Calculated properties

r2SCAN+rVV10 gives Ag2GaTeSe4 [P1] a mean Bader charge (Ag) of 0.33 e, a mean Bader charge (Ga) of 1.05 e, a mean Bader charge (Te) of 0.56 e and a mean Bader charge (Se) of -0.57 e.

r2SCAN meta-GGA gives BaCuZn4 [C2/m] a quadrupole coupling size (Cu) of 3.34 MHz and a highest NQR line (Cu) of 1.78 MHz.

HSE06 hybrid DFT predicts that C14H26N4 [P-1] has a calculated band gap of 3.37 eV.

r2SCAN meta-GGA predicts that the francium gallium fluoride Fr2GaF5 [P4/mmm] has a mean Bader charge (Fr) of 0.94 e, a mean Bader charge (Ga) of 2.18 e and a mean Bader charge (F) of -0.81 e.

r2SCAN meta-GGA predicts that GdHoCu2O4 [P-3m1] has a net moment without the 4f moments of Ho of 0.00 μB per formula unit.

HSE06 hybrid DFT predicts that C3 S3 Sc2 Y4 [C2/c] has a calculated band gap of 0.63 eV.

r2SCAN meta-GGA predicts that Ni5Pt4Au [P4/mmm] has a sizes of spin moments (with spin-orbit coupling, Pt) of 0.38 μB and a net spin moment (with spin-orbit coupling) of 5.65 μB per formula unit.

r2SCAN shifted to the HSE06 gap + spin-orbit coupling gives the lead magnesium cadmium chloride PbMgCdCl6 [P-31c] a refractive index at 589 nm (across c) of 1.97 and a refractive index at 589 nm (along c) of 1.96.